At the r2SCAN level, Hf2Ta2CN3 [P3m1] shows an ab-plane electron-phonon resistivity at 300 K of 135.0 μΩ·cm, a c-axis resistivity due to electron-phonon scattering at 300 K of 31.37 μΩ·cm, an electron-phonon coupling parameter of 0.825 and a mean free path le of conduction electrons at 300 K of 2.979 nm. At the vdW-DF2 level, Na₂ThBr₃Cl₃ [P31m] shows a V/N of 32.2 Å^3/atom.